Calculated properties

| compound | space group | functional | E$_{f}$ [eV atom⁻¹] |
|---|---|---|---|
| HfCuGe2 | P4/nmm | DFT (r2SCAN) | -0.41 |